a-Si$_{3}$N$_{4}$ with 4.3 NH$_{2}$/nm² and 4.3 NH/nm², reaction C3H4F3S* → C3H3F3 + S* + H* at a full inhibitor layer of CF3C2H4SH (bound by CF3C2H4SH + NH2* → C3H4SF3* + NH3; 3.4 per nm²), lateral cell area: 1.16 nm²
functional: transition-state theory on HSE06-D3(BJ)//r²SCAN+rVV10
remark: r2SCAN+rVV10 missed its lab check on layers' densities and losses; its edge-sharing tetrahedra may be unusually reactive; one patch of a glass that a learned potential made; the loss may only thin the layer; the slab has a lower form
log10 of the net rate per site in s⁻¹ at 150 °C, for this reaction in the absence of competing ones: -10.9
log10 of the net rate per site in s⁻¹ at 250 °C, for this reaction in the absence of competing ones: -6.4
log10 of the net rate per site in s⁻¹ at 350 °C, for this reaction in the absence of competing ones: -3.2
log10 of the net rate per site in s⁻¹ at 450 °C, for this reaction in the absence of competing ones: -1.0

bare Mo(110), reaction MoCl5 → MoCl4* + Cl* at a full inhibitor layer of pentanenitrile (bound by BuCN → C5H8N* + ½ H2; 2.6 per nm²), 1.54 nm² cell, gas at 10 Pa
functional: transition-state theory on rev-vdW-DF2//r²SCAN+rVV10
remark: not checked against measurements; other bonds change too; the product can fall back, so it assumes a further step that takes 1 s; with estimated vibrations
log10 of the net rate per site in s⁻¹ at 250 °C, for this reaction in the absence of competing ones: 3.5
log10 of the net rate per site in s⁻¹ at 400 °C, for this reaction in the absence of competing ones: -0.4
log10 of the net rate per site in s⁻¹ at 550 °C, for this reaction in the absence of competing ones: -2.9